Simulation summary

hybrid DFT (HSE06) predicts that In3AlSb2As2 (space group C2) has a mean electron effective mass of 0.05 m_e.
DFT-LDA gives Nb₃HfSe₆ (space group R-3) a formation energy of -0.9 eV/atom.
DFT (r2SCAN) predicts that Sn₂Pb₃SeTe₄ (space group I4mm) (+2.4% uniaxial strain along [100], other dimensions held) (remark: without LO-TO splitting) has a highest zone-center phonon frequency of 142 cm-1.
DFT-LDA gives Al₂CuMo (space group P4/mmm) a density of states within about 0.2 eV of the Fermi level of 0.639 states/eV per atom, a mean Fermi velocity of 3.232 10⁵ m/s and a largest spin moment on one atom of 0.000 μB.